Sb on Ge's site at the perfect screw dislocation in Ge (Fd-3m) (Burgers vector 1/2⟨110⟩, line along ⟨110⟩, core structure: glide set, reconstructed with a double period, one defect per 16.1 Å of line) was studied in r²SCAN, where its d_NN(Sb), bulk, q = +1 equals 2.63 Å and its Löwdin charge of Sb in the bulk, charge state +1 equals 0.37 e.